Relaxed structures from a DFT study of Sr on Hf's site in HfO2 (Pca21)

They can include metastable forms and reference structures, such as a clean host or a free molecule. Learned potentials proposed many of the starting structures, and made any amorphous part.

A periodic cell (Hf47O96Sr, charge -1, net moment 1 μB), relaxed in HSE06:
144
Lattice="-5.2461 -10.0602 5.0588 -5.2461 5.0301 -10.1176 5.2461 -5.0301 -10.1176" pbc="T T T"
Sr -0.071 -1.283 -17.68
O -1.398 -4.826 -16.456
O -1.443 0.254 -16.35
O -0.752 -2.202 -15.557
Hf -2.458 -6.196 -15.178
Hf 0.191 -3.872 -15.129
Hf -2.441 -1.167 -15.139
O -3.837 -5.216 -13.912
O -1.222 -4.829 -13.898
O -3.85 -0.182 -13.904
O -1.215 0.215 -13.864
O -1.908 -7.182 -13.374
O -4.546 -2.868 -13.372
O -4.554 -7.877 -13.35
O 0.704 -2.898 -13.292
O -1.983 -2.104 -13.209
Hf -2.778 -8.865 -12.63
Hf -5.417 -6.198 -12.628
Hf -0.17 -6.199 -12.632
Hf -2.798 -3.853 -12.629
Hf 2.469 -3.859 -12.622
Hf -0.168 -1.179 -12.646
Hf -2.782 1.176 -12.641
O -1.341 -9.844 -11.391
O -4.04 -5.178 -11.38
O 1.219 -5.216 -11.373
O 3.861 -4.865 -11.417
O -1.401 -4.825 -11.375
O -4.018 -0.222 -11.395
O -1.395 0.206 -11.353
O -3.873 -10.128 -11.281
O -5.95 -2.161 -10.853
O -3.347 -7.798 -10.848
O -5.94 -7.167 -10.802
O -0.709 -7.181 -10.824
O -3.321 -2.868 -10.792
O 1.935 -2.873 -10.804
O -0.681 -2.151 -10.784
O -3.342 2.168 -10.834
Hf -5.123 1.124 -10.243
Hf -2.45 -11.19 -10.124
Hf -5.074 -8.889 -10.115
Hf 0.175 -8.881 -10.124
Hf -2.459 -6.177 -10.103
Hf 2.789 -6.195 -10.103
Hf 0.183 -3.87 -10.103
Hf -5.088 -3.841 -10.104
Hf -2.41 -1.193 -10.13
O -1.238 -9.87 -8.859
O 3.895 -4.717 -8.934
O -6.469 0.132 -8.91
O -3.854 -10.267 -8.812
O 1.356 -5.259 -8.844
O -3.853 -5.204 -8.848
O -6.464 -4.833 -8.848
O -1.23 -4.816 -8.842
O -3.838 -0.193 -8.827
O -1.194 0.186 -8.828
O 3.208 -7.311 -8.439
O -1.923 -12.233 -8.305
O -4.543 -7.891 -8.292
O 0.63 -7.935 -8.283
O -7.175 -7.181 -8.285
O -1.945 -7.18 -8.291
O 0.713 -2.878 -8.299
O -4.541 -2.836 -8.294
O -7.164 -2.177 -8.308
O -1.927 -2.144 -8.288
O -4.505 1.712 -8.339
Hf -0.187 -11.237 -7.58
Hf -2.801 -8.888 -7.576
Hf 2.423 -8.894 -7.6
Hf -5.416 -6.202 -7.592
Hf -0.176 -6.206 -7.583
Hf -2.794 -3.852 -7.584
Hf 2.483 -3.889 -7.584
Hf -8.049 -3.849 -7.583
Hf -5.428 -1.153 -7.571
Hf -0.138 -1.202 -7.577
Hf -2.67 1.146 -7.52
O -4.029 -10.257 -6.306
O 1.203 -10.261 -6.32
O -1.41 -9.873 -6.321
O -9.273 -5.223 -6.342
O -4.03 -5.223 -6.33
O 1.21 -5.216 -6.326
O -6.646 -4.822 -6.329
O -1.411 -4.843 -6.33
O -3.98 -0.221 -6.305
O -1.362 0.16 -6.288
O -0.708 -12.23 -5.768
O -3.326 -7.898 -5.765
O 1.905 -7.882 -5.791
O -5.939 -7.191 -5.771
O -0.71 -7.195 -5.76
O -3.316 -2.885 -5.76
O -8.579 -2.835 -5.802
O 1.903 -2.841 -5.756
O -5.947 -2.155 -5.772
O -0.706 -2.184 -5.778
O -3.357 2.206 -5.814
Hf -5.069 -8.889 -5.057
Hf 0.176 -8.889 -5.065
Hf -7.689 -6.185 -5.081
Hf -2.452 -6.199 -5.065
Hf -5.078 -3.856 -5.064
Hf 0.183 -3.863 -5.059
Hf 0.163 -13.93 -5.03
Hf -2.445 -11.242 -5.034
Hf -2.449 -1.194 -5.042
O -8.962 -5.09 -3.879
O -3.837 -10.246 -3.789
O -1.211 -9.861 -3.793
O -3.833 -5.219 -3.803
O -6.413 -4.857 -3.799
O -1.218 -4.849 -3.813
O -3.824 -0.2 -3.771
O -1.213 0.186 -3.802
O -4.547 -2.853 -3.262
O -1.941 -12.181 -3.188
O -4.555 -7.895 -3.241
O -7.223 -7.182 -3.237
O -1.93 -7.198 -3.246
O 0.699 -2.878 -3.225
O -1.91 -2.178 -3.246
Hf -0.174 -6.218 -2.56
Hf -2.791 -8.893 -2.528
Hf -5.407 -6.196 -2.532
Hf -2.812 -3.852 -2.545
Hf -0.162 -1.164 -2.536
O -4.022 -10.25 -1.266
O -1.41 -9.851 -1.259
O -4.012 -5.242 -1.274
O -1.413 -4.848 -1.307
O -3.359 -2.859 -0.765
O -3.329 -7.903 -0.714
O -5.977 -7.22 -0.745
O -0.692 -2.172 -0.714
Hf -2.448 -11.234 -0.001
Hf -5.066 -8.887 0.007
Hf -2.456 -6.209 -0.004
O -3.842 -10.248 1.258
O -3.859 -5.235 1.251
O -4.549 -7.889 1.805

A periodic cell (Hf47O96Sr, charge +1, net moment 1 μB), relaxed in HSE06:
144
Lattice="-5.2461 -10.0602 5.0588 -5.2461 5.0301 -10.1176 5.2461 -5.0301 -10.1176" pbc="T T T"
Hf -0.174 -1.196 -17.661
O -1.341 -4.859 -16.437
O -1.398 0.205 -16.422
O -0.71 -2.164 -15.869
Hf -2.476 -6.114 -15.152
Hf 0.185 -3.851 -15.168
Hf -2.461 -1.147 -15.157
Hf -5.03 -9.044 -15.109
O -3.855 -5.225 -13.865
O -1.232 -4.847 -13.915
O -3.846 -0.154 -13.907
O -1.221 0.213 -13.896
O -4.546 -7.909 -13.363
O -1.907 -7.216 -13.41
O -4.532 -2.847 -13.36
O 0.671 -2.904 -13.327
O -1.927 -2.151 -13.34
Hf 2.456 -3.881 -12.683
Hf -2.775 -8.883 -12.62
Hf -5.407 -6.211 -12.623
Hf -0.182 -6.205 -12.621
Hf -2.803 -3.842 -12.618
Hf -0.166 -1.178 -12.643
Hf -2.774 1.171 -12.644
O -4.028 -10.244 -11.367
O -1.396 -9.889 -11.408
O -4.035 -5.214 -11.357
O 1.211 -5.2 -11.372
O 3.863 -4.86 -11.383
O -1.413 -4.847 -11.378
O -4.018 -0.197 -11.397
O -1.397 0.169 -11.389
O -3.332 -7.883 -10.84
O -5.938 -7.176 -10.775
O -0.716 -7.203 -10.84
O -3.319 -2.866 -10.816
O 2.035 -2.828 -10.842
O -5.945 -2.156 -10.845
O -0.655 -2.176 -10.813
O -3.312 2.129 -10.826
Hf -2.456 -11.222 -10.101
Hf -5.057 -8.909 -10.094
Hf 0.155 -8.9 -10.082
Hf -2.452 -6.211 -10.094
Hf 2.774 -6.214 -10.094
Hf 0.167 -3.884 -10.1
Hf -5.082 -3.849 -10.105
Hf -2.436 -1.174 -10.125
Hf -5.069 1.163 -10.132
O -1.326 -9.778 -8.918
O -1.205 -4.833 -8.859
O -3.836 -0.201 -8.869
O -6.417 0.207 -8.868
O -1.217 0.17 -8.866
O -3.874 -10.293 -8.832
O -3.84 -5.214 -8.844
O 1.416 -5.208 -8.847
O 4.03 -4.852 -8.821
O -6.459 -4.816 -8.786
O -1.974 -12.38 -8.475
O -7.237 -2.08 -8.361
O -4.508 -7.918 -8.304
O 0.707 -7.87 -8.303
O -7.161 -7.17 -8.299
O -1.928 -7.162 -8.26
O 3.334 -7.188 -8.298
O -4.57 -2.858 -8.303
O 0.719 -2.86 -8.327
O -1.924 -2.18 -8.311
O -4.542 2.169 -8.323
Sr 0.005 -11.445 -7.619
Hf -2.734 -8.927 -7.578
Hf 2.461 -8.872 -7.574
Hf -5.368 -6.249 -7.587
Hf -0.161 -6.196 -7.569
Hf -2.798 -3.863 -7.587
Hf 2.464 -3.838 -7.565
Hf -0.178 -1.207 -7.614
Hf -5.409 -1.133 -7.633
Hf -2.826 1.174 -7.607
Hf -7.651 -3.668 -7.247
O -1.432 0.175 -6.366
O -4.018 -10.256 -6.305
O -9.15 -5.243 -6.293
O -3.994 -5.241 -6.322
O 1.214 -5.175 -6.319
O -1.404 -4.813 -6.328
O -4.041 -0.231 -6.324
O 1.348 -10.134 -6.233
O -1.4 -9.858 -6.238
O -6.529 -4.958 -6.231
O -6.207 -2.406 -6.002
O 1.909 -7.808 -5.787
O -5.947 -7.258 -5.793
O -0.691 -7.171 -5.76
O -3.382 -2.852 -5.788
O 1.927 -2.84 -5.75
O -8.805 -2.712 -5.827
O -0.725 -2.165 -5.797
O -3.358 2.164 -5.826
O -3.318 -7.898 -5.742
O -0.952 -12.447 -5.588
Hf 0.18 -8.874 -5.062
Hf -2.434 -6.21 -5.069
Hf 0.169 -3.837 -5.056
Hf -2.463 -1.189 -5.058
Hf -2.483 -11.126 -4.993
Hf -5.064 -8.896 -5.046
Hf -7.677 -6.278 -5.029
Hf -5.036 -3.903 -5.034
O -3.853 -10.225 -3.753
O -9.067 -5.251 -3.759
O -3.841 -5.222 -3.806
O -6.464 -4.848 -3.784
O -1.212 -4.823 -3.8
O -3.852 -0.21 -3.803
O -1.218 0.151 -3.84
O -1.2 -9.857 -3.749
O -4.542 -2.839 -3.289
O 0.745 -2.782 -3.271
O -4.553 -7.904 -3.217
O -7.149 -7.227 -3.239
O -1.923 -7.176 -3.229
O -1.909 -2.173 -3.247
O -1.953 -12.165 -3.12
Hf -2.784 -8.854 -2.497
Hf -5.41 -6.189 -2.529
Hf -0.16 -6.193 -2.542
Hf -2.805 -3.848 -2.531
Hf -0.206 -1.186 -2.477
O -4.03 -10.281 -1.256
O -4.03 -5.201 -1.297
O -1.388 -4.802 -1.288
O -1.402 -9.851 -1.22
O -3.338 -2.824 -0.761
O -3.38 -7.866 -0.732
O -5.937 -7.185 -0.716
O -0.69 -2.154 -0.69
Hf -5.175 -8.941 -0.189
Hf -2.446 -6.162 -0.067
Hf -2.379 -11.251 0.008
O -3.72 -5.093 1.165
O -3.964 -10.131 1.331
O -4.19 -8.747 1.71

A periodic cell (Hf47O96Sr, charge +2, net moment 2 μB), relaxed in HSE06:
144
Lattice="-5.2461 -10.0602 5.0588 -5.2461 5.0301 -10.1176 5.2461 -5.0301 -10.1176" pbc="T T T"
Hf -0.171 -1.171 -17.73
O -1.385 -4.831 -16.46
O -1.39 0.196 -16.414
O -0.709 -2.171 -15.897
Hf -2.47 -6.053 -15.151
Hf 0.177 -3.85 -15.192
Hf -2.431 -1.183 -15.159
O -3.877 -5.17 -13.879
O -1.221 -4.838 -13.908
O -3.832 -0.186 -13.92
O -1.213 0.179 -13.901
O 0.705 -2.866 -13.387
O -2.043 -7.194 -13.34
O -4.552 -2.849 -13.339
O -1.918 -2.165 -13.35
O -4.289 -7.656 -13.218
Hf 2.445 -3.897 -12.721
Hf -2.757 -8.982 -12.593
Hf -0.185 -6.206 -12.639
Hf -5.476 -6.046 -12.575
Hf -2.792 -3.816 -12.592
Hf -0.155 -1.176 -12.64
Hf -2.786 1.174 -12.634
O 3.729 -4.951 -11.49
O -4.04 -10.256 -11.354
O -1.391 -9.893 -11.351
O 1.159 -5.243 -11.411
O -1.43 -4.85 -11.378
O -4.012 -0.189 -11.389
O -1.385 0.19 -11.381
O -4.043 -5.188 -11.343
O 1.974 -2.962 -10.896
O -5.937 -2.158 -10.86
O -0.685 -2.183 -10.851
O -5.947 -7.186 -10.841
O -0.725 -7.198 -10.844
O -3.321 -2.851 -10.808
O -3.305 2.142 -10.804
O -3.303 -7.943 -10.73
Hf 0.179 -8.858 -10.151
Hf 0.148 -3.905 -10.162
Hf -2.466 -11.259 -10.098
Hf -5.084 -8.886 -10.106
Hf -2.477 -6.224 -10.1
Hf 2.792 -6.202 -10.122
Hf -5.076 -3.82 -10.071
Hf -2.437 -1.159 -10.118
Hf -5.065 1.187 -10.126
O -1.241 -9.826 -8.858
O 1.346 -5.206 -8.863
O -6.451 -4.865 -8.852
O -3.856 -0.218 -8.861
O -6.47 0.19 -8.876
O -1.259 0.205 -8.854
O -3.846 -10.271 -8.82
O -3.838 -5.223 -8.832
O 3.924 -4.93 -8.799
O -1.207 -4.828 -8.847
O 0.954 -2.633 -8.538
O -7.116 -2.193 -8.382
O -1.863 -12.258 -8.339
O -4.544 -7.926 -8.261
O 0.702 -7.909 -8.315
O -7.15 -7.212 -8.32
O -1.937 -7.195 -8.281
O 3.327 -7.246 -8.313
O -4.524 -2.862 -8.284
O -1.866 -2.201 -8.327
O -4.551 2.149 -8.303
Hf -0.097 -11.177 -7.792
Hf -2.86 -8.876 -7.586
Hf 2.457 -8.877 -7.593
Hf -5.416 -6.206 -7.575
Hf -0.186 -6.224 -7.594
Hf 2.478 -3.954 -7.586
Hf -7.971 -3.916 -7.635
Hf -2.783 -3.87 -7.577
Hf -5.417 -1.146 -7.646
Hf -0.221 -1.136 -7.563
Hf -2.812 1.18 -7.599
O -9.137 -5.296 -6.405
O -4.016 -10.281 -6.264
O 1.223 -10.29 -6.33
O -1.259 -9.985 -6.277
O -3.989 -5.266 -6.319
O 1.227 -5.243 -6.336
O -1.391 -4.866 -6.323
O -6.577 -4.831 -6.326
O -4.053 -0.22 -6.331
O -1.413 0.188 -6.331
O -1.081 -11.373 -5.891
O -8.222 -2.774 -5.871
O -3.318 -7.931 -5.77
O -0.733 -7.273 -5.807
O -5.964 -7.177 -5.771
O -3.387 -2.866 -5.782
O 1.902 -2.856 -5.845
O -0.73 -2.212 -5.831
O -3.322 2.145 -5.769
O 1.921 -7.923 -5.749
O -6.037 -2.198 -5.75
Sr 0.054 -13.703 -5.138
Hf -5.111 -8.849 -5.058
Hf -7.745 -6.167 -5.056
Hf -2.446 -6.215 -5.057
Hf -2.457 -1.197 -5.06
Hf 0.195 -8.865 -4.994
Hf -5.052 -3.944 -5.046
Hf 0.181 -3.861 -5.049
Hf -2.854 -11.438 -4.716
O -1.342 -9.846 -3.767
O -3.839 -5.209 -3.808
O -6.47 -4.844 -3.778
O -1.212 -4.845 -3.817
O -3.859 -0.222 -3.821
O -1.211 0.162 -3.83
O -3.966 -10.139 -3.699
O -9.08 -5.22 -3.726
O -1.688 -12.378 -3.299
O -4.541 -7.837 -3.258
O -4.599 -2.867 -3.252
O 0.722 -2.855 -3.265
O -1.913 -2.199 -3.292
O -7.172 -7.197 -3.207
O -1.922 -7.16 -3.23
Hf -2.818 -8.811 -2.495
Hf -5.425 -6.207 -2.505
Hf -0.16 -6.164 -2.532
Hf -2.793 -3.848 -2.539
Hf -0.149 -1.16 -2.502
O -4.046 -10.247 -1.252
O -4.02 -5.212 -1.282
O -1.388 -4.817 -1.29
O -1.436 -9.844 -1.23
O -3.342 -7.878 -0.683
O -5.926 -7.18 -0.664
O -3.337 -2.858 -0.741
O -0.693 -2.166 -0.712
Hf -2.474 -11.261 0.008
Hf -5.084 -8.908 0.014
Hf -2.414 -6.195 -0.034
O -3.838 -10.238 1.224
O -3.828 -5.219 1.224
O -4.542 -7.932 1.936

A periodic cell (Hf47O96Sr, charge +1, net moment 1 μB), relaxed in HSE06:
144
Lattice="-5.2461 -10.0602 5.0588 -5.2461 5.0301 -10.1176 5.2461 -5.0301 -10.1176" pbc="T T T"
Hf -0.167 -1.147 -17.735
O -1.38 -4.828 -16.457
O -1.4 0.202 -16.417
O -0.708 -2.158 -15.895
Hf 0.184 -3.834 -15.198
Hf -2.435 -1.182 -15.159
Hf -2.435 -6.061 -15.121
O -3.856 -5.189 -13.877
O -1.206 -4.797 -13.909
O -3.833 -0.182 -13.916
O -1.214 0.192 -13.905
O -1.904 -7.165 -13.357
O 0.707 -2.853 -13.386
O -4.547 -2.854 -13.341
O -1.925 -2.152 -13.346
O -4.46 -7.788 -13.108
Hf -0.177 -6.219 -12.657
Hf 2.448 -3.882 -12.719
Hf -2.814 -8.868 -12.629
Hf -5.433 -6.16 -12.576
Hf -2.788 -3.823 -12.599
Hf -0.161 -1.167 -12.642
Hf -2.789 1.183 -12.631
O 3.736 -4.937 -11.489
O -4.038 -10.257 -11.352
O -1.402 -9.858 -11.375
O 1.177 -5.234 -11.404
O -1.421 -4.84 -11.381
O -4.016 -0.186 -11.386
O -1.395 0.195 -11.38
O -4.031 -5.199 -11.348
O 1.967 -2.948 -10.895
O -5.94 -2.161 -10.861
O -0.693 -2.178 -10.854
O -5.951 -7.168 -10.77
O -0.706 -7.175 -10.825
O -3.326 -2.853 -10.815
O -3.309 2.148 -10.799
O -3.289 -7.932 -10.709
Hf 0.172 -8.857 -10.162
Hf 0.146 -3.905 -10.167
Hf -2.466 -11.224 -10.124
Hf -5.081 -8.887 -10.121
Hf -2.467 -6.208 -10.1
Hf 2.785 -6.192 -10.127
Hf -5.083 -3.84 -10.094
Hf -2.444 -1.16 -10.122
Hf -5.069 1.196 -10.123
O -1.244 -9.814 -8.862
O 1.33 -5.212 -8.859
O -6.46 -4.852 -8.852
O -3.858 -0.21 -8.864
O -6.472 0.193 -8.876
O -1.261 0.203 -8.855
O -3.848 -10.265 -8.823
O -3.848 -5.223 -8.836
O 3.899 -4.922 -8.8
O -1.217 -4.822 -8.845
O 0.9 -2.645 -8.539
O -7.127 -2.181 -8.377
O -1.864 -12.245 -8.348
O -4.552 -7.927 -8.256
O 0.697 -7.911 -8.311
O -7.169 -7.193 -8.297
O -1.945 -7.186 -8.27
O 3.323 -7.242 -8.31
O -4.531 -2.862 -8.3
O -1.886 -2.191 -8.323
O -4.558 2.153 -8.295
Hf -0.101 -11.172 -7.795
Hf -5.417 -1.147 -7.651
Hf -2.87 -8.87 -7.587
Hf 2.454 -8.875 -7.586
Hf -5.424 -6.202 -7.582
Hf -0.192 -6.229 -7.591
Hf 2.457 -3.952 -7.582
Hf -7.974 -3.908 -7.631
Hf -2.793 -3.867 -7.581
Hf -0.226 -1.138 -7.566
Hf -2.814 1.187 -7.601
O -9.137 -5.284 -6.405
O -4.033 -10.265 -6.266
O 1.222 -10.293 -6.327
O -1.27 -10.009 -6.277
O -3.993 -5.263 -6.321
O 1.214 -5.244 -6.327
O -1.397 -4.868 -6.319
O -6.577 -4.827 -6.334
O -4.051 -0.214 -6.334
O -1.416 0.196 -6.331
O -1.076 -11.396 -5.889
O -3.317 -7.931 -5.766
O -0.731 -7.288 -5.804
O -5.959 -7.172 -5.773
O -3.382 -2.86 -5.792
O 1.894 -2.857 -5.83
O -8.209 -2.779 -5.848
O -6.015 -2.2 -5.779
O -0.731 -2.208 -5.833
O -3.314 2.157 -5.774
O 1.923 -7.922 -5.744
Sr 0.06 -13.689 -5.093
Hf -7.743 -6.154 -5.054
Hf -2.445 -6.22 -5.056
Hf -2.457 -1.191 -5.06
Hf 0.191 -8.891 -4.982
Hf -5.117 -8.837 -5.047
Hf -5.051 -3.94 -5.044
Hf 0.176 -3.856 -5.043
Hf -2.856 -11.424 -4.717
O -1.323 -9.87 -3.77
O -3.832 -5.211 -3.811
O -1.21 -4.851 -3.812
O -6.469 -4.837 -3.796
O -3.851 -0.209 -3.824
O -1.21 0.173 -3.832
O -3.969 -10.134 -3.696
O -9.071 -5.238 -3.733
O -4.537 -7.829 -3.251
O -4.541 -2.866 -3.261
O 0.716 -2.851 -3.257
O -1.898 -2.194 -3.297
O -1.807 -12.34 -3.248
O -7.164 -7.204 -3.219
O -1.914 -7.17 -3.232
Hf -2.798 -8.828 -2.492
Hf -5.437 -6.186 -2.515
Hf -0.156 -6.17 -2.529
Hf -2.784 -3.845 -2.542
Hf -0.148 -1.144 -2.499
O -4.052 -10.244 -1.252
O -4.017 -5.211 -1.288
O -1.383 -4.819 -1.287
O -1.435 -9.853 -1.229
O -3.337 -7.88 -0.681
O -5.926 -7.162 -0.671
O -3.331 -2.86 -0.74
O -0.696 -2.157 -0.711
Hf -2.478 -11.249 0.005
Hf -5.086 -8.895 0.008
Hf -2.418 -6.191 -0.035
O -3.844 -10.227 1.225
O -3.833 -5.214 1.219
O -4.541 -7.922 1.931

A periodic cell (Hf47O96Sr), relaxed in HSE06:
144
Lattice="-5.2461 -10.0602 5.0588 -5.2461 5.0301 -10.1176 5.2461 -5.0301 -10.1176" pbc="T T T"
Hf -0.173 -1.178 -17.685
O -1.332 -4.856 -16.448
O -1.398 0.203 -16.429
O -0.712 -2.163 -15.886
Hf -2.464 -6.115 -15.162
Hf 0.183 -3.849 -15.182
Hf -2.463 -1.153 -15.165
O -3.855 -5.231 -13.875
O -1.231 -4.847 -13.922
O -3.85 -0.153 -13.91
O -1.225 0.211 -13.902
O -1.908 -7.219 -13.409
O -4.542 -2.855 -13.368
O 0.642 -2.901 -13.353
O -1.944 -2.152 -13.353
O -4.545 -7.932 -13.288
Hf 2.414 -3.865 -12.653
Hf -2.774 -8.894 -12.622
Hf -5.416 -6.212 -12.648
Hf -0.189 -6.212 -12.628
Hf -2.809 -3.846 -12.627
Hf -0.175 -1.178 -12.643
Hf -2.784 1.176 -12.649
O -4.025 -10.258 -11.369
O -1.392 -9.903 -11.41
O -4.039 -5.226 -11.368
O 1.196 -5.237 -11.375
O -1.419 -4.852 -11.386
O 3.84 -4.834 -11.386
O -4.029 -0.192 -11.401
O -1.412 0.174 -11.397
O 1.889 -2.857 -10.855
O -3.319 -7.903 -10.816
O -5.935 -7.175 -10.776
O -0.719 -7.215 -10.843
O -3.338 -2.87 -10.831
O -5.946 -2.159 -10.847
O -0.718 -2.175 -10.827
O -3.324 2.139 -10.832
Hf -2.457 -11.228 -10.097
Hf -5.055 -8.913 -10.104
Hf 0.153 -8.912 -10.083
Hf -2.451 -6.216 -10.094
Hf 2.767 -6.205 -10.103
Hf -5.083 -3.86 -10.113
Hf 0.169 -3.863 -10.125
Hf -2.451 -1.175 -10.135
Hf -5.079 1.17 -10.136
O -1.329 -9.786 -8.921
O 1.402 -5.219 -8.85
O -1.22 -4.838 -8.857
O -3.844 -0.194 -8.875
O -6.422 0.207 -8.874
O -1.224 0.171 -8.878
O -3.881 -10.296 -8.844
O -3.842 -5.22 -8.85
O -6.449 -4.829 -8.792
O 4.015 -4.84 -8.829
O -2 -12.368 -8.444
O -7.229 -2.086 -8.365
O -4.521 -7.924 -8.306
O 0.701 -7.878 -8.303
O -7.169 -7.167 -8.299
O -1.932 -7.168 -8.259
O 3.333 -7.184 -8.307
O -4.562 -2.86 -8.315
O 0.698 -2.879 -8.314
O -1.932 -2.175 -8.316
O -4.544 2.173 -8.329
Sr -0.006 -11.459 -7.581
Hf -2.741 -8.939 -7.58
Hf 2.46 -8.873 -7.583
Hf -5.369 -6.259 -7.58
Hf -0.169 -6.197 -7.577
Hf -2.793 -3.867 -7.595
Hf 2.449 -3.853 -7.566
Hf -0.175 -1.205 -7.633
Hf -5.404 -1.137 -7.641
Hf -2.825 1.173 -7.614
Hf -7.653 -3.682 -7.258
O -1.425 0.176 -6.378
O -4.026 -10.26 -6.328
O -9.172 -5.22 -6.3
O -3.995 -5.238 -6.328
O 1.208 -5.18 -6.32
O -1.404 -4.816 -6.326
O -4.031 -0.235 -6.331
O 1.364 -10.137 -6.241
O -1.417 -9.843 -6.25
O -6.532 -4.96 -6.231
O -6.155 -2.391 -6.008
O -3.329 -7.889 -5.753
O 1.904 -7.812 -5.794
O -5.956 -7.263 -5.789
O -0.692 -7.174 -5.758
O -3.364 -2.858 -5.782
O -8.698 -2.746 -5.795
O -0.72 -2.162 -5.802
O -3.351 2.156 -5.827
O 1.929 -2.853 -5.74
O -0.777 -12.306 -5.465
Hf -5.056 -8.913 -5.061
Hf 0.165 -8.896 -5.074
Hf -2.434 -6.215 -5.071
Hf 0.165 -3.831 -5.055
Hf -2.457 -1.182 -5.055
Hf 0.172 -13.961 -4.99
Hf -2.435 -11.237 -5.031
Hf -7.7 -6.26 -5.03
Hf -5.032 -3.899 -5.039
O -3.847 -10.257 -3.782
O -1.213 -9.851 -3.751
O -9.07 -5.24 -3.761
O -3.839 -5.227 -3.807
O -6.458 -4.851 -3.786
O -1.212 -4.824 -3.799
O -3.856 -0.206 -3.805
O -1.209 0.155 -3.848
O -4.542 -2.845 -3.288
O 0.735 -2.767 -3.271
O -4.557 -7.922 -3.222
O -7.156 -7.222 -3.239
O -1.93 -7.181 -3.232
O -1.913 -2.167 -3.244
O -1.975 -12.173 -3.098
Hf -2.784 -8.886 -2.531
Hf -5.41 -6.2 -2.536
Hf -0.166 -6.203 -2.547
Hf -2.804 -3.845 -2.531
Hf -0.203 -1.157 -2.467
O -4.022 -10.296 -1.268
O -4.032 -5.209 -1.301
O -1.394 -4.808 -1.29
O -1.402 -9.854 -1.227
O -3.335 -2.836 -0.754
O -3.375 -7.878 -0.745
O -5.938 -7.193 -0.712
O -0.7 -2.148 -0.698
Hf -5.166 -8.948 -0.2
Hf -2.452 -6.175 -0.072
Hf -2.371 -11.259 0
O -3.724 -5.106 1.165
O -3.951 -10.101 1.327
O -4.2 -8.719 1.707
